Q: What does HSE06 give for a (11-20)-oriented RbK₃Na₂As₂ surface in P3m1, #156 (film thickness 13.3 Å)?
A: The ionization potential is 2.95 eV.

Task: estimate the r2SCAN result for a neutral In-on-Bi antisite in Au4InBiSb2 in I4/mmm (32-atom cell, from the pure elements).
Answer: E_f -0.49 eV

Task: estimate the MS1 result for CaMg₅Se₆ in P31m, #157.
Answer: formation energy from the elements -1.45 eV atom⁻¹

Q: What does r2SCAN give for a silicon-on-arsenic substitution (Si_As) (site 3 of 6) in GaAl₃B₂As₆ in P3m1, #156 (1 in every 24 substituted) (remark: doubtful: the moment doesn't fit the electron count, so bands are partly filled on this k-mesh)?
A: The total spin moment per cell is 0.540 μ_B and the max. atomic spin moment ms is 0.095 μ_B.

Task: estimate the r2SCAN result for a neutral missing aluminum atom (v_Al) (next to 9 Al and 2 Mn) in MnFeAl₁₂ in Amm2, #38 (28-atom host supercell) (remark: doubtful).
Answer: spin polarization P close to the Fermi level -12.84 %, total spin moment per cell 2 μ_B and max. atomic spin moment ms 2.138 μ_B

Task: estimate the PBEsol result for a thin (10-10)-oriented layer of Y₆GaAs₂ (thickness t ≈ 14 Å (ordered-cell indices), Sc substitution at the outermost Y sites).
Answer: computed E_gap 0.00 eV

Q: What does r2SCAN give for Nb₂CoRh in C2/m, #12?
A: The computed E_gap is 0.00 eV.

Q: What does HSE06 give for a (110)-oriented MgNi₂Al surface in P4/mmm, #123 (film thickness 4.1 Å)?
A: The computed E_gap is 0.00 eV.

Task: estimate the HSE06 result for a tungsten-on-lanthanum substitution (W_La) in delafossite LaCuO₂ (1 in every 8 substituted).
Answer: computed largest spacing between adjacent energy levels near the Fermi level 1.757 eV, computed HOMO-LUMO energy gap ΔEHL 1.243 eV, total spin moment per cell 3 μ_B and max. atomic spin moment ms 1.805 μ_B

Task: estimate the PBEsol result for La₃IrAu in Cmcm, #63.
Answer: DOS near EF (about ±0.4 eV) 0.940 states/eV per atom

Q: What does PET-OMat-S (machine-learned potential) give for Ru₄Rh₃ in P6₃/m, #176?
A: The compression modulus is 274 GPa.

Q: What does vdW-DF2 give for a (110)-oriented Lu₂Ge₂O₇ surface in C2/m, #12 (film thickness 5.4 Å)?
A: The computed E_gap is 3.09 eV.

Task: estimate the r2SCAN result for an indium-on-gallium substitution (In_Ga) (9-fold site) in SrAu₆Ga₄ in P-6m2, #187 (1 in every 12 substituted).
Answer: DOS near EF (about ±0.4 eV) 0.322 states/eV per atom

Q: What does r2SCAN+rVV10 give for Li₂ScInTe₄ in Fdd2, #43 (remark: doubtful: it includes the strain energy of another functional's geometry)?
A: The formation energy from the elements is -0.99 eV atom⁻¹.

Task: estimate the r2SCAN result for MgZnPbMnO6 in R3 (remark: doubtful).
Answer: directionally averaged hole effective mass (harmonic mean) 5.461 m₀

Q: What does PBEsol give for a neutral La interstitial in La6Al2O in Fm-3m (36-atom cell)?
A: The DOS near EF (about ±0.4 eV) is 1.054 states/eV per atom.

Task: estimate the HISS result for a bismuth-on-tin substitution (Bi_Sn) (site 1 of 2) in CaRu₄Sn₆ in I-42m, #121 (1 in every 18 substituted).
Answer: DOS near EF (about ±0.4 eV) 0.362 states/eV per atom

Task: estimate the vdW-DF-cx result for a (010) film of SrLa5Ag6 (about 8 Å thick ({110} on the underlying cubic axes)).
Answer: computed E_gap 0.00 eV

Task: estimate the revTPSS result for a lanthanum-on-zirconium substitution (La_Zr) (4-fold site) in Zr₃GeO₈ in I-42m, #121 (1 in every 6 substituted) (remark: doubtful: it includes the strain energy of another functional's geometry).
Answer: substitution energy 3.04 eV

Q: What does PBEsol give for Y3IrO in Cmcm?
A: The volume per atom is 19.6 Å³/atom.

Task: estimate the r2SCAN result for the (100) surface of Mg2AgGaS4 in I-42m (5.7 Å film).
Answer: conduction band minimum below the vacuum level 4.28 eV

Task: estimate the r2SCAN result for ordered CdS₀.₂Se₀.₈ in I4/m, #87.
Answer: formation energy from the elements -0.65 eV atom⁻¹

Task: estimate the HISS+SOC result for a (100)-oriented Ag₂HgGeSe₄ surface in I-42m, #121 (film thickness 11.8 Å).
Answer: computed E_gap 1.75 eV

Q: What does SOGGA give for a (010)-oriented TiCo surface in Pnma, #62 (film thickness 12.2 Å)?
A: The DOS near EF (about ±0.2 eV) is 0.832 states/eV per atom.